| compound | symmetry | system | theory | result |
|---|---|---|---|---|
| CsLiTa₂O₆ | Fm3̄m, No. 225 | - | HSE06 | calculated bandgap 3.45 eV |
| HfSe2 | - | sheet | WC | electron affinity (EA) 5.04 eV |
| AgInSe₂ | I4₁/amd, No. 141 | - | PBEsol | near-Fermi-level density of states (DOS, window half-width ≈ 0.2 eV) 0.259 states/eV per atom; E − E(I4̄2d) 53.01 meV per atom |
| Sn3SiGe2N6 | C2/m | - | LDA | near-Fermi-level density of states (DOS, window half-width ≈ 0.4 eV) 0.120 states/eV per atom |